compound & theory & remark & result \\
\hline
non-crystalline (ZrO$_{2}$)$_{0.71}$(Nb$_{2}$O$_{5}$)$_{0.29}$ & r²SCAN & a learned potential made the glass & ε$_{s}$ 21.9 \\
non-crystalline La$_{0.91}$Hf$_{0.09}$O$_{1.32}$N$_{0.15}$ & r2SCAN with HSE06's shift & a learned potential made the glass & calculated E$_{g}$ (Tauc) 3.27 eV; n(633 nm) 2.156 \\
non-crystalline Ge$_{16}$Sb$_{9}$Te$_{25}$S$_{50}$ (at.%) & r2SCAN with HSE06's shift & a learned potential made the glass; this method failed a lab check: Tauc gap, between like materials & calculated E$_{g}$ (Tauc) 1.14 eV \\
amorphous Sb45Si24Te26Se5 & r2SCAN+rVV10 & a learned potential made the glass & ρ 5.183 g/cm3; modulus of elasticity 28.8 GPa; average coordination number Z 3.02; average nearest-neighbor bond length 2.695 Å; formation energy per atom 0.0661 eV per atom \\
non-crystalline Ge$_{31}$Te$_{49}$Se$_{20}$ (at.%) & r2SCAN+rVV10 & a learned potential made the glass & ρ 5.060 g/cm3; modulus of elasticity 18.7 GPa; average coordination number Z 2.62; average nearest-neighbor bond length 2.581 Å; formation energy per atom -0.0115 eV per atom \\
amorphous Ga15Te85 & r2SCAN+D3 & a learned potential made the glass & formation energy per atom -0.0405 eV per atom \\
non-crystalline (SiO$_{2}$)$_{0.61}$(CaO)$_{0.193}$(Al$_{2}$O$_{3}$)$_{0.07}$(GeO$_{2}$)$_{0.128}$ & r2SCAN+rVV10 & a learned potential made the glass & ρ 2.711 g/cm3; modulus of elasticity 65.8 GPa; average cation coordination 4.40; average nearest-neighbor bond length 1.856 Å; formation energy per atom -2.92 eV per atom \\
non-crystalline Ge$_{30}$Te$_{36}$Se$_{34}$ (at.%) & r2SCAN with HSE06's shift & a learned potential made the glass; this method failed a lab check: Tauc gap, between like materials & calculated E$_{g}$ (Tauc) 0.834 eV \\
non-crystalline (SiO$_{2}$)$_{0.684}$(B$_{2}$O$_{3}$)$_{0.316}$ & r²SCAN & a learned potential made the glass & ε$_{s}$ 3.61 \\
non-crystalline B$_{60}$H$_{40}$ (ρ = 1.435 g/cm³) & r2SCAN+rVV10 & a learned potential made the glass & modulus of elasticity 63.5 GPa; average coordination number Z 6.14; average nearest-neighbor bond length 1.780 Å; formation energy per atom 0.0167 eV per atom; calculated pressure 2.2 GPa \\
non-crystalline In$_{9}$Ge$_{36}$Se$_{55}$ (at.%) & r²SCAN & a learned potential made the glass & ε$_{s}$ 19.7 \\
non-crystalline (La$_{2}$O$_{3}$)$_{0.5}$(Nb$_{2}$O$_{5}$)$_{0.5}$ & r2SCAN with HSE06's shift & a learned potential made the glass & calculated E$_{g}$ (Tauc) 4.60 eV; n(633 nm) 2.098 \\
non-crystalline (ZnO)$_{0.655}$(In$_{2}$O$_{3}$)$_{0.13}$(WO$_{3}$)$_{0.215}$ & r2SCAN+rVV10 & a learned potential made the glass & ρ 6.313 g/cm3; modulus of elasticity 83.2 GPa; average cation coordination 4.79; average nearest-neighbor bond length 2.010 Å; formation energy per atom -1.82 eV per atom \\
non-crystalline Si$_{62}$N$_{38}$ (ρ = 2.305 g/cm³) & r2SCAN with HSE06's shift & a learned potential made the glass; this method failed a lab check: refractive index & n(633 nm) 3.051 \\
non-crystalline (HfO$_{2}$)$_{0.895}$(Lu$_{2}$O$_{3}$)$_{0.105}$ & r2SCAN+rVV10 & a learned potential made the glass & ρ 9.373 g/cm3; modulus of elasticity 144 GPa; average cation coordination 6.33; average nearest-neighbor bond length 2.129 Å; formation energy per atom -3.74 eV per atom \\
non-crystalline C$_{80}$B$_{20}$ (ρ = 3.084 g/cm³) & r2SCAN+rVV10 & a learned potential made the glass & modulus of elasticity 623 GPa; average coordination number Z 3.92; average nearest-neighbor bond length 1.562 Å; formation energy per atom 0.543 eV per atom; calculated pressure 15 GPa \\
non-crystalline (SiO$_{2}$)$_{0.837}$(Al$_{2}$O$_{3}$)$_{0.116}$(Y$_{2}$O$_{3}$)$_{0.047}$ & HSE06 & a learned potential made the glass & calculated bandgap with tail states 5.78 eV \\
amorphous Co62B22Hf16 & r²SCAN & a learned potential made the glass & ρ 10.05 g/cm3; average coordination number Z 11.7; average nearest-neighbor bond length 2.493 Å; formation energy per atom -0.150 eV per atom \\
non-crystalline Ge$_{25}$Te$_{37}$Se$_{38}$ (at.%) & r2SCAN with HSE06's shift & a learned potential made the glass; this method failed a lab check: Tauc gap, between like materials & calculated E$_{g}$ (Tauc) 1.01 eV \\
non-crystalline (ZnO)$_{0.635}$(WO$_{3}$)$_{0.212}$(In$_{2}$O$_{3}$)$_{0.058}$(SiO$_{2}$)$_{0.095}$ & r2SCAN+rVV10 & a learned potential made the glass & ρ 5.769 g/cm3; modulus of elasticity 74.1 GPa; average cation coordination 4.63; average nearest-neighbor bond length 1.952 Å; formation energy per atom -1.96 eV per atom \\
amorphous Si50Se50 & r²SCAN & a learned potential made the glass & ε$_{s}$ 8.25 \\
non-crystalline Te$_{70}$S$_{20}$Ge$_{10}$ & r2SCAN with HSE06's shift & a learned potential made the glass; this method failed a lab check: Tauc gap, between like materials & calculated E$_{g}$ (Tauc) 0.604 eV \\
amorphous Si60B30P10 oxide & r²SCAN & a learned potential made the glass & ε$_{s}$ 3.88 \\
amorphous Ti50Hf30La20 oxide & r2SCAN+rVV10 & a learned potential made the glass & ρ 6.166 g/cm3; modulus of elasticity 120 GPa; average cation coordination 6.30; average nearest-neighbor bond length 2.130 Å; formation energy per atom -3.56 eV per atom \\
non-crystalline Ga$_{7}$Ge$_{9}$S$_{84}$ (at.%) & r2SCAN+D3 & a learned potential made the glass & formation energy per atom -0.119 eV per atom \\
non-crystalline As$_{50}$Sb$_{17}$Te$_{33}$ (at.%) & r2SCAN with HSE06's shift & a learned potential made the glass; this method failed a lab check: Tauc gap, between like materials & calculated E$_{g}$ (Tauc) 0.551 eV \\
non-crystalline In$_{2}$O$_{3}$–Al$_{2}$O$_{3}$ (67 mol% In$_{2}$O$_{3}$, 33 mol% Al$_{2}$O$_{3}$) & r2SCAN+rVV10 & a learned potential made the glass & ρ 5.798 g/cm3; modulus of elasticity 114 GPa; average cation coordination 5.23; average nearest-neighbor bond length 2.051 Å; formation energy per atom -2.24 eV per atom \\
non-crystalline Sb$_{40}$S$_{30}$Se$_{30}$ & r2SCAN with HSE06's shift & a learned potential made the glass; this method failed a lab check: Tauc gap, between like materials & calculated E$_{g}$ (Tauc) 1.59 eV \\
non-crystalline (SiO$_{2}$)$_{0.889}$(B$_{2}$O$_{3}$)$_{0.067}$(Al$_{2}$O$_{3}$)$_{0.044}$ & r2SCAN+rVV10 & a learned potential made the glass & ρ 2.283 g/cm3; modulus of elasticity 66.4 GPa; average cation coordination 3.90; average nearest-neighbor bond length 1.606 Å; formation energy per atom -2.94 eV per atom \\
non-crystalline Ge$_{11}$Si$_{6}$Te$_{65}$S$_{18}$ (at.%) & r2SCAN with HSE06's shift & a learned potential made the glass; this method failed a lab check: Tauc gap, between like materials & calculated E$_{g}$ (Tauc) 0.683 eV \\
non-crystalline Si$_{0.64}$Mg$_{0.36}$O$_{1.19}$N$_{0.3}$ & r²SCAN & a learned potential made the glass & ε$_{s}$ 6.99 \\
non-crystalline (Ta$_{2}$O$_{5}$)$_{0.333}$(PbO)$_{0.467}$(TiO$_{2}$)$_{0.2}$ & r²SCAN & a learned potential made the glass & ε$_{s}$ 21.8 \\